First-principles data

CCSD(T)//ωB97X-D3(BJ) gives the gas-phase dissociative ionization e⁻ + SnCl3(OH) → SnCl3⁺ + OH + 2 e⁻ (remark: not checked against measurements) a thermochemical threshold E_th(0 K) of 12.36 eV.
PBE0-D3(BJ)//ωB97X-D3(BJ) gives I-atom loss on electron ionization of gaseous RuI(CO)2 (products: Ru(CO)2⁺ + I + 2 e⁻) (remark: not checked against measurements) a thermochemical threshold E_th(0 K) of 10.37 eV.
CCSD(T)//ωB97X-D3(BJ) predicts that the gas-phase ion-pair formation e⁻ + dmp → (CH3)2NCH2CH2CH⁺ (rearranged) + H⁻ + e⁻ (parent molecule: 3-dimethylaminopropyl radical) (remark: not checked against measurements) has a thermochemical threshold E_th(0 K) of 8.40 eV.
PBE0-D3(BJ)//ωB97X-D3(BJ) gives the CCl + O⁻ channel of DEA to gaseous ClCO (remark: not checked against measurements) a thermochemical threshold E_th(0 K) of 5.92 eV.
PBE0-D3(BJ)//ωB97X-D3(BJ) predicts that Si–O bond cleavage on electron attachment to gas-phase SiO giving O⁻ and neutral Si (remark: not checked against measurements) has a thermochemical threshold E_th(0 K) of 6.46 eV.
r2SCAN-D4//ωB97X-D3(BJ) gives the gas-phase dissociative electron attachment e⁻ + Ti(NMe2)2(OH) → Ti(NMe2)(OH)⁻ + NMe2 (remark: not checked against measurements) a thermochemical threshold E_th(0 K) of 3.22 eV.
PBE0-D3(BJ)//ωB97X-D3(BJ) gives the ionizing electron–S(NH2)2 collision producing H2NS + NH2⁺ + 2e in the gas phase (remark: not checked against measurements) a thermochemical threshold E_th(0 K) of 13.57 eV.
r2SCAN-D4//ωB97X-D3(BJ) gives electron-impact ion-pair formation from gas-phase RuF(CO) giving Ru(CO)⁺ and F⁻ (remark: not checked against measurements) a thermochemical threshold E_th(0 K) of 8.93 eV.
PBE0-D3(BJ)//ωB97X-D3(BJ) gives gas-phase dissociative attachment (e + Y(SiH3)3 → SiH3 + Y(SiH3)2⁻) (remark: not checked against measurements) a thermochemical threshold E_th(0 K) of 0.95 eV.
ωB97M-V//ωB97X-D3(BJ) gives the gas-phase dissociative ionization e⁻ + CoCl2 → CoCl + Cl⁺ + 2 e⁻ (remark: not checked against measurements) a thermochemical threshold E_th(0 K) of 17.15 eV.
r2SCAN-D4//ωB97X-D3(BJ) predicts that the gas-phase dissociative electron attachment e⁻ + AlH2I → AlH2⁻ + I (remark: not checked against measurements) has a thermochemical threshold E_th(0 K) of 2.62 eV.
ωB97M-V//ωB97X-D3(BJ) predicts that Cl-atom loss on electron ionization of gaseous LaCl3(PH3) (products: LaCl2(PH3)⁺ + Cl + 2 e⁻) (remark: not checked against measurements) has a thermochemical threshold E_th(0 K) of 10.80 eV.